Simulation summary

## the reaction CH3C(C)CHC(C)CH* + O* → CH3C(C)CHC(C)C* + OH* on Ru(0001)
harmonic transition-state theory on optB88-vdW//rev-vdW-DF2 results
remark: the same calculation in rev-vdW-DF2 missed its lab check on barriers
log10 k_fwd (s⁻¹ per site, unit coverages) at 200 °C: -4.7
log10 k_fwd (s⁻¹ per site, unit coverages) at 300 °C: -1.5
log10 k_fwd (s⁻¹ per site, unit coverages) at 400 °C: 0.7
common logarithm of the rate constant of the back reaction in s⁻¹ per site, at 300 °C and unit coverages: 4.6

## reaction cyclo[C(CH)CCHCHCH]* → cyclo[CCCHCHCH]* + CH* on Al/Sc-terminated Al3Sc(111)
harmonic transition-state theory on optB88-vdW//rev-vdW-DF2 results
remark: the same calculation in rev-vdW-DF2 missed its lab check on barriers
log10 of the forward rate constant in s⁻¹ at 200 °C: 1.3
log10 of the forward rate constant in s⁻¹ at 300 °C: 3.3
log10 of the forward rate constant in s⁻¹ at 400 °C: 4.7
common logarithm of the rate constant of the back reaction in s⁻¹ per site, at 300 °C and unit coverages: 3.6

## reaction Al(N(CH3)2)(acac)* → Al(acac)* + N(CH3)2* on Al-terminated θ-CuAl2(001), acac: acetylacetonate
harmonic transition-state theory on optB88-vdW//rev-vdW-DF2 results
remark: the same calculation in rev-vdW-DF2 missed its lab check on barriers
log10 of the forward rate constant in s⁻¹ at 200 °C: 0.8
log10 of the forward rate constant in s⁻¹ at 300 °C: 3.0
log10 of the forward rate constant in s⁻¹ at 400 °C: 4.5

## decomposition of chemisorbed or physisorbed AlH3Cl to surface-bound AlH3 and Cl on Al/Ni-terminated NiAl(110)
harmonic transition-state theory on rev-vdW-DF2 results
remark: this method missed its lab check on barriers; no saddle was found on the path
log10 of the forward rate constant in s⁻¹ at 200 °C: 7.0
log10 of the forward rate constant in s⁻¹ at 300 °C: 8.1
log10 of the forward rate constant in s⁻¹ at 400 °C: 8.9

## reaction N2* → 2 N* on Ni/Si-terminated NiSi(010) (axes b < a < c)
harmonic transition-state theory on RPBE//rev-vdW-DF2 results
remark: a much lower path may exist
log10 of the forward rate constant in s⁻¹ at 200 °C: -8.3
log10 of the forward rate constant in s⁻¹ at 300 °C: -4.8
log10 of the forward rate constant in s⁻¹ at 400 °C: -2.4
common logarithm of the rate constant of the back reaction in s⁻¹ per site, at 300 °C and unit coverages: -14.2
log10 of the reaction probability per incident gas molecule at 300 °C: -20.7

## decomposition of chemisorbed or physisorbed Al(CH3)2Cl2 to surface-bound Al(CH3)2Cl and Cl on Al/Ir-terminated IrAl(110)
harmonic transition-state theory on rev-vdW-DF2 results
remark: this method missed its lab check on barriers
log10 of the forward rate constant in s⁻¹ at 200 °C: 10.3
log10 of the forward rate constant in s⁻¹ at 300 °C: 10.7
log10 of the forward rate constant in s⁻¹ at 400 °C: 10.9
common logarithm of the rate constant of the back reaction in s⁻¹ per site, at 300 °C and unit coverages: 4.8

## breakdown of Co(CO)3 already adsorbed on cobalt (0001) into Co(CO)2* and CO*
harmonic transition-state theory on optB88-vdW//rev-vdW-DF2 results
remark: the same calculation in rev-vdW-DF2 missed its lab check on barriers; a ligand is bound by another atom than usual; the program warned about an electronic state
log10 of the forward rate constant in s⁻¹ at 200 °C: 10.6
log10 of the forward rate constant in s⁻¹ at 300 °C: 10.9
log10 of the forward rate constant in s⁻¹ at 400 °C: 11.1

## SiCl3F* → SiCl2F* + Cl* on the Si-terminated Mo5Si3(110) surface
harmonic transition-state theory on rev-vdW-DF2 results
remark: this method missed its lab check on barriers
log10 of the forward rate constant in s⁻¹ at 200 °C: 6.1
log10 of the forward rate constant in s⁻¹ at 300 °C: 7.1
log10 of the forward rate constant in s⁻¹ at 400 °C: 7.9
common logarithm of the rate constant of the back reaction in s⁻¹ per site, at 300 °C and unit coverages: -5.4
log10 of the reaction probability per incident gas molecule at 300 °C: -6.0

## surface reaction of acac ligands with adsorbed HCOOH to adsorbed Hacac and HCOO on Mo(111), Hacac: acetylacetone (enol), acac: acetylacetonate
harmonic transition-state theory on rev-vdW-DF2 results
remark: this method missed its lab check on barriers
log10 k_fwd (s⁻¹ per site, unit coverages) at 200 °C: 5.1
log10 k_fwd (s⁻¹ per site, unit coverages) at 300 °C: 6.4
log10 k_fwd (s⁻¹ per site, unit coverages) at 400 °C: 7.2
common logarithm of the rate constant of the back reaction in s⁻¹ per site, at 300 °C and unit coverages: 6.9

## conversion of adsorbed CH3N(CH3)CH2C(CH2)O and adsorbed oxygen into adsorbed CH3N(CH2)CH2C(CH2)O and adsorbed OH on Cu(111)
harmonic transition-state theory on optB88-vdW//rev-vdW-DF2 results
remark: the same calculation in rev-vdW-DF2 missed its lab check on barriers
log10 k_fwd (s⁻¹ per site, unit coverages) at 200 °C: 1.6
log10 k_fwd (s⁻¹ per site, unit coverages) at 300 °C: 3.5
log10 k_fwd (s⁻¹ per site, unit coverages) at 400 °C: 4.9
common logarithm of the rate constant of the back reaction in s⁻¹ per site, at 300 °C and unit coverages: 5.3

## SiI3N(CH3)2(ads) → N(CH3)2(ads) + SiI3(ads) on ZrSi2(021) (Si termination, axis order c < a < b)
harmonic transition-state theory on rev-vdW-DF2 results
remark: this method missed its lab check on barriers; the path may rise further; only an estimate, as no saddle converged
log10 of the forward rate constant in s⁻¹ at 200 °C: 11.4
log10 of the forward rate constant in s⁻¹ at 300 °C: 11.5
log10 of the forward rate constant in s⁻¹ at 400 °C: 11.6
common logarithm of the rate constant of the back reaction in s⁻¹ per site, at 300 °C and unit coverages: 0.0
log10 of the reaction probability per incident gas molecule at 300 °C: 0.0

## reaction (Cp)* → cyclo[CCHCHCHCH]* + H* on Si-terminated IrSi(011) (axes b < a < c)
harmonic transition-state theory on rev-vdW-DF2 results
remark: this method missed its lab check on barriers
log10 of the forward rate constant in s⁻¹ at 200 °C: 4.2
log10 of the forward rate constant in s⁻¹ at 300 °C: 5.8
log10 of the forward rate constant in s⁻¹ at 400 °C: 7.0
common logarithm of the rate constant of the back reaction in s⁻¹ per site, at 300 °C and unit coverages: 7.2

## SiCl3I_ad → SiCl2I_ad + Cl_ad on TiSi2(021) (C49 phase, Si termination, axes b > c > a)
harmonic transition-state theory on RPBE//rev-vdW-DF2 results
remark: the reactant is unbound in this method, so this means little
log10 of the forward rate constant in s⁻¹ at 200 °C: 3.0
log10 of the forward rate constant in s⁻¹ at 300 °C: 4.7
log10 of the forward rate constant in s⁻¹ at 400 °C: 5.8

## conversion of adsorbed Rh(CH2CHCHCH2) and adsorbed oxygen into adsorbed Rh(CH2CHCHCH) and adsorbed OH on Rh(111)
harmonic transition-state theory on rev-vdW-DF2 results
remark: this method missed its lab check on barriers
log10 k_fwd (s⁻¹ per site, unit coverages) at 200 °C: -1.5
log10 k_fwd (s⁻¹ per site, unit coverages) at 300 °C: 1.0
log10 k_fwd (s⁻¹ per site, unit coverages) at 400 °C: 2.8
common logarithm of the rate constant of the back reaction in s⁻¹ per site, at 300 °C and unit coverages: 1.6

## the reaction CHCH2CCCHCHC* + O* → CHCHCCCHCHC* + OH* on Ir(211)
harmonic transition-state theory on RPBE//rev-vdW-DF2 results
log10 k_fwd (s⁻¹ per site, unit coverages) at 200 °C: 1.9
log10 k_fwd (s⁻¹ per site, unit coverages) at 300 °C: 3.8
log10 k_fwd (s⁻¹ per site, unit coverages) at 400 °C: 5.1
common logarithm of the rate constant of the back reaction in s⁻¹ per site, at 300 °C and unit coverages: 2.8

## reaction NH* + O* → OH* + N* on Si-terminated hexagonal MoSi2(10-11)
harmonic transition-state theory on r²SCAN+rVV10//rev-vdW-DF2 results
remark: the same calculation in rev-vdW-DF2 missed its lab check on barriers
log10 k_fwd (s⁻¹ per site, unit coverages) at 200 °C: 3.7
log10 k_fwd (s⁻¹ per site, unit coverages) at 300 °C: 5.4
log10 k_fwd (s⁻¹ per site, unit coverages) at 400 °C: 6.6
common logarithm of the rate constant of the back reaction in s⁻¹ per site, at 300 °C and unit coverages: 12.8